## amorphous TiO2 with 4.1 OH per nm², reaction [C5H7O2]* + MoO2Cl2 → Cl* + [C5H7O2]MoO2Cl* at a full inhibitor layer of acetylacetone (enol) (bound by Hacac + OH* → C5H7O2* + H2O; 2.0 per nm²), less one molecule per cell,, 1.46 nm² cell
r²SCAN+rVV10 results
remark: one patch of a glass that a learned potential made
reacting Mo-O distance at the transition state: 1.99 Å
reacting Cl-Ti distance at the transition state: 2.35 Å
reacting Mo-Cl distance at the transition state: 3.76 Å
reacting O-Ti distance at the transition state: 3.65 Å

## bare W(110) surface, reaction MoO2Cl2 → MoOCl2* + O* at a full inhibitor layer of pyridine (bound by pyridine → C5H4N* + ½ H2; 4.7 per nm²), 1.48 nm² cell
r²SCAN+rVV10 results
remark: the inhibitors move aside, over an unknown barrier
reacting Mo-O distance at the transition state: 2.76 Å
reacting Mo-W distance at the transition state: 4.08 Å
reacting O-W distance at the transition state: 3.21 Å

## amorphous Al₂O₃ with 7.2 OH per 100 Å² of surface, reaction [C2H5O]* + MoO2Cl2 → Cl* + [C2H5O]MoO2Cl at a full inhibitor layer of ethanol (bound by EtOH + OH* → C2H5O* + H2O; 5.4 per nm²), 1.11 nm² cell
r²SCAN+rVV10 results
remark: an unconfirmed saddle; one patch of a glass that a learned potential made; the slab has a lower form
reacting Mo-O distance at the transition state: 1.88 Å
reacting Cl-Al distance at the transition state: 2.93 Å
reacting Mo-Cl distance at the transition state: 2.63 Å
reacting O-Al distance at the transition state: 3.82 Å

## clean TiN(100) surface, reaction [C2H3O2]* + Mo(NtBu)2(NMe2)2 → NMe2* + [C2H3O2]Mo(NtBu)2(NMe2)* (Mo(NtBu)2(NMe2)2 = bis(tert-butylimido)bis(dimethylamido)molybdenum) at a full inhibitor layer of acetic acid (bound by AcOH → C2H3O2* + ½ H2; 5.6 per nm²), less one molecule per cell,, 1.78 nm² cell
r²SCAN+rVV10 results
remark: other bonds change too
reacting Mo-O distance at the transition state: 2.17 Å
reacting N-Ti distance at the transition state: 2.14 Å
reacting Mo-N distance at the transition state: 2.99 Å

## a-Si₃N₄ surface bearing 4.3 NH₂ groups and 4.3 NH groups per nm², reaction [CH3O3S]* + Mo(CO)6 → [CH3O3S]Mo(CO)5* + CO at a full inhibitor layer of methanesulfonic acid (bound by MeSO3H + NH2* → CH3SO3* + NH3; 3.4 per nm²), less one molecule per cell,, 1.16 nm² cell
r²SCAN+rVV10 results
remark: one patch of a glass that a learned potential made; the slab has a lower form
reacting Mo-O distance at the transition state: 2.77 Å
reacting Mo-C distance at the transition state: 2.92 Å

## Cu2O(100) with 5.6 bridging OH per nm² (a model of copper's native oxide), reaction [C5H7O2]* + MoCl5 → Cl* + [C5H7O2]MoCl4* at a full inhibitor layer of acetylacetone (enol) (bound by Hacac + OH* → C5H7O2* + H2O; 2.8 per nm²), less one molecule per cell,, 1.43 nm² cell
r²SCAN+rVV10 results
remark: its electronic state is in doubt
reacting Mo-O distance at the transition state: 2.75 Å
reacting Cl-Cu distance at the transition state: 2.12 Å
reacting Mo-Cl distance at the transition state: 2.50 Å
reacting O-Cu distance at the transition state: 3.17 Å

## bare Co(0001) surface, reaction MoO2Cl2 → MoOCl2* + O* at a full inhibitor layer of acetylacetone (enol) (bound by Hacac → C5H7O2* + ½ H2; 2.7 per nm²), 1.47 nm² cell
r²SCAN+rVV10 results
remark: the inhibitors move aside, over an unknown barrier
reacting Mo-O distance at the transition state: 2.83 Å
reacting Mo-Co distance at the transition state: 2.74 Å
reacting O-Co distance at the transition state: 1.88 Å

## amorphous SiO₂ with 4.1 OH per 100 Å² of surface, reaction [C4H10O3P]* + Mo(cht)(CO)3 → [C4H10O3P]Mo(cht)(CO)2* + CO (Mo(cht)(CO)3 = tricarbonyl(cycloheptatriene)molybdenum) at a full inhibitor layer of butylphosphonic acid (bound by BuPO3H2 + OH* → PC4H10O3* + H2O; 3.4 per nm²), less one molecule per cell,, 1.45 nm² cell
r²SCAN+rVV10 results
remark: an unconfirmed saddle; one patch of a glass that a learned potential made; the slab has a lower form
reacting Mo-O distance at the transition state: 2.31 Å
reacting Mo-C distance at the transition state: 2.63 Å